| Compound | Space group | Case | Method | Remark | Result |
|---|---|---|---|---|---|
| ErZnAsO | P4/nmm, no. 129 | - | HSE06 hybrid DFT | 4f levels left out | calculated Eg (direct) 1.76 eV |
| Tl3OCl | P6_3/mmc, no. 194 | - | r²SCAN+rVV10 | - | atomic volume 25.4 A^3/atom |
| Hf2Co21B6 | Fm-3m | - | r2SCAN meta-GGA | - | atomic volume 10.1 A^3/atom |
| Ir3Zn2Si | P-3m1 | (11-20) surface | r2SCAN meta-GGA | - | electron work function 5.09 eV |